Calculated properties

Within r²SCAN+SOC, Y3AsS2(11-20) [P-3m1, trigonal] (film 9.8 angstroms in thickness) (remark: doubtful: it includes the strain energy of another functional's geometry) is found to have an E_surf of 1.25 J/m2. The (100) surface of LaRu2Si2N [I4/mmm] (4.1 Å film) was studied in SevenNet-l3i5 (machine-learned potential), where its E_surf equals 1.55 J/m2. Within MACE-MPA-0 (machine-learned potential), Ruddlesden–Popper TiLaNaO4(100) (film 7.5 angstroms in thickness) is found to have an E_surf of 0.79 J/m2. PdCa2(10-10) [P-62m, hexagonal] (film 13.6 angstroms in thickness) was studied in DFT-LDA (remark: doubtful: it includes the strain energy of another functional's geometry), where its E_surf equals 0.74 J/m2.